Simulation summary

Within optB86b-vdW, CF₄ phase II is found to have a calculated density of 2.24 g/cm3 and a signed distance to the hull of all other phases (positive above) of -1079 meV/atom.
Within r²SCAN+U, Fe₃Cs₅O₆ (No. 19) is found to have a calculated density of 4.76 g/cm3 and a signed distance to the hull of all other phases (positive above) of 1 meV/atom.
SiSeF₈ (No. 82) was studied in r²SCAN+rVV10, where its calculated density equals 2.84 g/cm3, its signed distance to the hull of all other phases (positive above) equals 46 meV/atom and its cohesive energy per atom equals 4.03 eV atom⁻¹.
Within r2SCAN meta-GGA, Cu2Zr2O5 (P21) (no spin) is found to have a calculated density of 6.03 g/cm3 and a cohesive energy per atom of 6.31 eV atom⁻¹.
Th₃La₂ (No. 166) was studied in r²SCAN+rVV10, where its calculated density equals 9.99 g/cm3, its cohesive energy per atom equals 5.47 eV atom⁻¹ and its DOS(EF) equals 1.409 per eV per atom.
MoW₂O₇ (No. 1) was studied in r²SCAN+U+rVV10, where its calculated density equals 8.08 g/cm3 and its signed distance to the hull of all other phases (positive above) equals 23 meV/atom.
Within r2SCAN meta-GGA, InAuBaO₄ (No. 12) is found to have a calculated density of 6.36 g/cm3 and a cohesive energy per atom of 4.36 eV atom⁻¹.
Within r²SCAN+rVV10, SnAl₂ZnO₅ (No. 12) is found to have a calculated density of 5.11 g/cm3, a signed distance to the hull of all other phases (positive above) of 101 meV/atom and a cohesive energy per atom of 5.50 eV atom⁻¹.
Within r2SCAN meta-GGA, ZnHgF₄ (No. 13) is found to have a calculated density of 7.21 g/cm3, a signed distance to the hull of all other phases (positive above) of 21 meV/atom and a cohesive energy per atom of 2.96 eV atom⁻¹.
CsEu2F7 (Cmmm) was studied in r²SCAN+rVV10, where its calculated density equals 5.09 g/cm3, its signed distance to the hull of all other phases (positive above) equals 71 meV/atom and its cohesive energy per atom equals 4.97 eV atom⁻¹.
wolframite-type ScTaO4 (P2/c) was studied in r2SCAN meta-GGA, where its calculated density equals 6.89 g/cm3, its signed distance to the hull of all other phases (positive above) equals -71 meV/atom and its cohesive energy per atom equals 7.37 eV atom⁻¹.
Within r2SCAN meta-GGA, MnCr₃KH₁₂ (No. 1) is found to have a calculated density of 2.42 g/cm3, a signed distance to the hull of all other phases (positive above) of 26 meV/atom and a cohesive energy per atom of 2.56 eV atom⁻¹.
Within r2SCAN meta-GGA, Cr₃V₂Si (No. 156) is found to have a calculated density of 6.24 g/cm3, a signed distance to the hull of all other phases (positive above) of 115 meV/atom, a cohesive energy per atom of 4.26 eV atom⁻¹ and a DOS(EF) of 0.82 per eV per atom.
ZnCo₄Mo₃Ge₄ (No. 121) was studied in r²SCAN+rVV10, where its calculated density equals 8.48 g/cm3, its signed distance to the hull of all other phases (positive above) equals -15 meV/atom and its cohesive energy per atom equals 4.80 eV atom⁻¹.
hexagonal FeInO3 (P63/mmc) was studied in r2SCAN meta-GGA, where its calculated density equals 6.19 g/cm3, its signed distance to the hull of all other phases (positive above) equals 13 meV/atom and its cohesive energy per atom equals 4.87 eV atom⁻¹.
Within r2SCAN meta-GGA, ScSe₂ (No. 12) is found to have a calculated density of 4.59 g/cm3, a signed distance to the hull of all other phases (positive above) of 58 meV/atom and a cohesive energy per atom of 4.61 eV atom⁻¹.
Ba5Zr2P3 (P2/m) was studied in r2SCAN meta-GGA, where its calculated density equals 3.84 g/cm3, its signed distance to the hull of all other phases (positive above) equals 90 meV/atom, its cohesive energy per atom equals 4.06 eV atom⁻¹ and its DOS(EF) equals 0.43 per eV per atom.
Within r²SCAN+rVV10, VMnSe₃F (No. 8) is found to have a calculated density of 5.30 g/cm3, a signed distance to the hull of all other phases (positive above) of 37 meV/atom, a cohesive energy per atom of 4.22 eV atom⁻¹ and a DOS(EF) of 0.35 per eV per atom.
NiRb₂As₂ (No. 63) was studied in r2SCAN meta-GGA, where its calculated density equals 4.33 g/cm3, its signed distance to the hull of all other phases (positive above) equals -27 meV/atom and its cohesive energy per atom equals 2.89 eV atom⁻¹.
Within r²SCANh, W₂V₂SrBa₃O₁₂ (No. 148) is found to have a calculated density of 7.15 g/cm3 and a signed distance to the hull of all other phases (positive above) of 60 meV/atom.
La2Mg3N4 (P21/m) was studied in r2SCAN meta-GGA, where its calculated density equals 4.84 g/cm3, its signed distance to the hull of all other phases (positive above) equals 102 meV/atom and its cohesive energy per atom equals 4.66 eV atom⁻¹.
LuGa3O6 (C2/c) was studied in r2SCAN meta-GGA, where its calculated density equals 6.95 g/cm3, its signed distance to the hull of all other phases (positive above) equals 33 meV/atom and its cohesive energy per atom equals 5.51 eV atom⁻¹.
Y₃GeTaCl₅ (No. 1) was studied in r²SCAN+rVV10, where its calculated density equals 4.27 g/cm3, its signed distance to the hull of all other phases (positive above) equals 189 meV/atom, its cohesive energy per atom equals 5.07 eV atom⁻¹ and its DOS(EF) equals 0.17 per eV per atom.
Within r2SCAN meta-GGA, PtCaOF₂ (No. 25) is found to have a calculated density of 7.15 g/cm3, a signed distance to the hull of all other phases (positive above) of 82 meV/atom and a DOS(EF) of 0.25 per eV per atom.
Within r2SCAN meta-GGA, Au₂Ta (No. 139) is found to have a calculated density of 18.28 g/cm3, a signed distance to the hull of all other phases (positive above) of 13 meV/atom, a cohesive energy per atom of 5.02 eV atom⁻¹ and a DOS(EF) of 0.53 per eV per atom.
Fe₇Ge (No. 225) was studied in r²SCAN+rVV10, where its calculated density equals 7.99 g/cm3, its signed distance to the hull of all other phases (positive above) equals 90 meV/atom, its cohesive energy per atom equals 4.80 eV atom⁻¹ and its DOS(EF) equals 0.60 per eV per atom.
Within r2SCAN meta-GGA, Mn₆Ta₃Ti₃Ge₅Si (No. 6) is found to have a calculated density of 8.65 g/cm3, a signed distance to the hull of all other phases (positive above) of 15 meV/atom, a cohesive energy per atom of 5.01 eV atom⁻¹ and a DOS(EF) of 0.37 per eV per atom.
CaCO3 (P212121) was studied in r2SCAN meta-GGA, where its calculated density equals 3.20 g/cm3, its signed distance to the hull of all other phases (positive above) equals 259 meV/atom and its cohesive energy per atom equals 5.82 eV atom⁻¹. In experiments on CaCO3 (R-3c), the cohesive energy is 2850 kJ/mol, or 5.908 eV per atom (standard enthalpy of atomisation). In experiments on CaCO3 (calcite, R-3c), the density is 2.72 g/cm³ (from specific gravity).
TaAsTe (Immm) was studied in r2SCAN meta-GGA, where its calculated density equals 10.01 g/cm3, its signed distance to the hull of all other phases (positive above) equals 102 meV/atom, its cohesive energy per atom equals 4.74 eV atom⁻¹ and its DOS(EF) equals 0.45 per eV per atom.
Hf₃CrN₅ (No. 2) was studied in r2SCAN meta-GGA, where its calculated density equals 10.05 g/cm3, its signed distance to the hull of all other phases (positive above) equals 131 meV/atom and its cohesive energy per atom equals 6.69 eV atom⁻¹.
CrIn₂O₃ (No. 147) was studied in r²SCAN+U, where its calculated density equals 6.52 g/cm3, its signed distance to the hull of all other phases (positive above) equals 156 meV/atom and its DOS(EF) equals 0.03 per eV per atom.
CsFeSe2 (C2/c) was studied in r2SCAN meta-GGA, where its calculated density equals 4.33 g/cm3, its signed distance to the hull of all other phases (positive above) equals -64 meV/atom and its cohesive energy per atom equals 3.59 eV atom⁻¹.